Calculated properties

compound & space group & system & theory & remark & result \\
\hline
Mo(PF$_2$)$_2$(PF$_3$)$_2$ on the (110) surface of molybdenum & - & - & rev-vdW-DF2 & this method missed its lab check; some starts fell apart, so it may be short-lived & ΔE$_f$ [Mo(s), HF(g), PH$_3$(g), H$_2$(g) reference] -9.93 eV \\
α-quartz SiO$_2$ & P3$_2$21, trigonal & N$_{\mathrm{i}}$ defect, charge 0, spin 1/2, about C1 symmetry, nucleus: Si with 3 O at 1.60 Å and 1 N at 1.74 Å, 2.56 Å from the atom with the most spin & PBEsol on HSE06 geometries & the isotropic part lacks core polarization & isotropic hyperfine interaction with the ²⁹Si nucleus 19.0 MHz; b(²⁹Si) (A∥ = a + 2b) 0.84 MHz \\
3C-SiC & F-43m & vacancy of C next to interstitial H, in its lowest form at each charge & HSE & not checked against measurements & shift of the defect formation energy on -1.5% hydrostatic volume change, q = +1, Fermi level pinned at the valence band maximum 15 meV; shift of the defect formation energy on +1.5% hydrostatic volume change, q = +1, Fermi level pinned at the valence band maximum -22 meV; ΔE$_f$ at -2% biaxial strain in the (001) plane, lowest-energy defect orientation, q = +1, E$_F$ = E$_{VBM}$ -342 meV; ΔE$_f$ at +2% biaxial strain in the (001) plane, lowest-energy defect orientation, q = +1, E$_F$ = E$_{VBM}$ -87 meV; strain-induced shift in formation energy for the lowest-energy defect orientation, uniaxial stress along [110], -1% strain, q = +1, E$_F$ = E$_{VBM}$ -66 meV; strain-induced shift in formation energy for the lowest-energy defect orientation, uniaxial stress along [110], +1% strain, q = +1, E$_F$ = E$_{VBM}$ -30 meV \\
low-density non-crystalline InGaZnO$_4$ (mass density 5.53 g/cm³) & - & Ga atom (neighbours O at 1.82, 1.86 and 1.86 Å; H at 1.58 Å; nearest metal Zn at 3.13 Å; 1.58 Å from the defect) at an O vacancy holding one H (charge 0; as H on metal; the missing O was bonded to 1 In and 2 Ga; nearest metals Ga at 1.7 Å, In at 2.3 Å, Ga at 2.5 Å, Ga at 3.5 Å and Zn at 3.6 Å) & r²SCAN & not checked against measurements; a learned potential made the glass; it may ionize in a larger cell; this method's Ga and In couplings were 30 to 70% too small in two measured radicals; the isotropic part lacks core polarization; this form is never the stable one in HSE06 & isotropic component of the ⁶⁹Ga hyperfine coupling tensor 101 MHz; smallest-magnitude principal value of the ⁶⁹Ga hyperfine tensor 94.0 MHz; principal ⁶⁹Ga hyperfine coupling constant of intermediate magnitude 95.0 MHz; principal ⁶⁹Ga HFCC (largest in magnitude) 114 MHz \\
bare monoclinic HfO2(-111) & - & Si atom (in C3H9Si; bonded to 3 C, and to O of the surface) of the adsorbed product of the step SiMe3(NMe2) → SiMe3* + NMe2*, coverage 0.76 per nm² & HSE06 ΔSCF on r²SCAN+rVV10 geometries & not checked against measurements; the product may have lower forms & Si 2p3/2 binding energy minus that of Si coordinated by one N and 3 C in gas-phase N-(trimethylsilyl)dimethylamine 0.23 eV \\
Cl-covered Si(110) & - & reaction PH3(g) + Cl* → PH2* + HCl(g) (exchange with a surface group; the two bonds swap partners) at a surface Si atom, A = 1.25 nm² per surface cell & HSE06-D3(BJ)//r²SCAN+rVV10 & not checked against measurements; includes the strain of a crowded layer & adsorption energy before reaction, E(adsorbed) − E(separated) -0.20 eV; energy of reaction between isolated reactants and isolated products 0.44 eV; E$_{rxn}$ with the gaseous product still adsorbed, relative to the separated reactants 0.21 eV; E$_{des}$ of the gaseous product 0.23 eV \\
β-Ga$_2$O$_3$ & - & nearest-neighbor N$_{\mathrm{O}}$–V$_{\mathrm{O}}$ pair, most stable configuration on the diffusion path & r²SCAN & a rival form or path lies close; not checked against measurements & Ω$_{rel}$ for q = -1 with E$_F$ at the valence-band maximum 0.9 Å³; defect relaxation volume in charge state -1 at E$_F$ = E$_{CBM}$ -6.3 Å³ \\
Ru(0001)-p(2×2)-O (θ = 1/4, hcp sites) & - & surface Ru atom (bonded to O and 9 Ru, and to 2 C and W of the adsorbate; 0.9 Å below the adsorbate-free surface's top heavy atom) beside reacted W(CO)6 (split into C5O5W (on Ru) and CO (on Ru)), areal coverage of 0.99 per square nanometer & RPBE ΔSCF on r²SCAN+rVV10 geometries & its lab check passed, but had no case like this; other products may be lower & Ru 3d5/2 core-level binding energy relative to E$_F$ (calibrated against one experimental peak) 280.13 eV; Ru 3d5/2 CLS relative to the substrate component 0.13 eV \\
β-Si$_3$N$_4$(0001) surface terminated with 6.0 NH$_2$ and 6.0 NH per nm² & - & band of the bend of NH bonded to two Si (the lower in wavenumber of 2 such; 2 modes per cell) at the reacting site before the step N-H* + MoF6 → N-MoF5* + HF, in-plane cell area of 1.5 nm² & rev-vdW-DF2 & not checked against measurements & IR intensity per cell with the field normal to the surface 0.1 km/mol \\
the reaction CN* → C* + N* on W(110) & - & - & RPBE//rev-vdW-DF2 & - & activation energy (E$_a$) relative to the adsorbed reactant state 1.49 eV \\
t-Hf$_{0.5}$Zr$_{0.5}$O$_2$ (100) slab in vacuum (P42/nmc, 8 cation layers) & - & orientation given in the axes of a 3.6 × 3.6 × 5.2 Å cell, Hf planes alternating with Zr planes, 4 H$_2$O per surface, in-plane cell area 37 Å² & one-shot HSE06 on r²SCAN+rVV10 orbitals and geometries & not checked against measurements; some molecules are loosely bound and turn easily; sensitive to the arrangement of H; the k-mesh can miss a band edge & two-surface average ionization energy (IE) 8.08 eV; average electron affinity (EA) of the top and bottom surfaces 1.96 eV; computed E$_{gap}$ (counting any surface states) 6.12 eV \\
isolated neutral P–Re diatomic system & - & lowest electronic state found, interaction energy divided by the bare nuclear Coulomb repulsion & scalar-relativistic r²SCAN & not checked against measurements; lacks spin-orbit coupling, which matters here & V(r)/[Z₁Z₂e²/(4πε₀r)] at a separation of 0.9 Å 0.0108; V(r)/[Z₁Z₂e²/(4πε₀r)] at a separation of 1 Å 0.00743; V(r)/[Z₁Z₂e²/(4πε₀r)] at a separation of 1.1 Å 0.00513; V(r)/[Z₁Z₂e²/(4πε₀r)] at a separation of 1.2 Å 0.00354; V(r)/[Z₁Z₂e²/(4πε₀r)] at a separation of 1.3 Å 0.00237; V(r)/[Z₁Z₂e²/(4πε₀r)] at a separation of 1.4 Å 0.00147 \\